Calculated properties

Eu2ScMoO6 in P21/c by r2SCAN+U -> m(Eu) 6.35 μ_B, m(Mo) 1.11 μ_B
Co5SiB2 in I4/mcm by DFT-r2SCAN -> m(Si) -0.04 μ_B